r2SCAN + T-matrix gives an O interstitial in zinc-blende boron nitride (charge-neutral) (remark: not checked against measurements) a lowest resonant phonon-scattering frequency (sharp or broad, from the scattering phase shifts) of 7.8 THz.

a mean-field microkinetic model on r2SCAN+rVV10//rev-vdW-DF2 (worse than guessing on published processes) predicts that thermal ALD of iridium on (100)-oriented iridium by sequential exposure to Ir(C₂H₄)₂(acetylacetonate) and H₂ (doses: 10 Pa for 2 s then 100 Pa for 10 s, with 5 s purges, acac: acetylacetonate) (remark: this model missed its lab check; depends on steps whose barriers are unknown; the precursor already loosens a ligand as it lands; the model has no sink for the precursor's carbon, so any that stays limits growth; no growth of Ir, with solid C favoured; that may be false, as this functional puts deposition too far uphill) has a net Ir growth per cycle (100 °C) of 0.016 atoms/nm².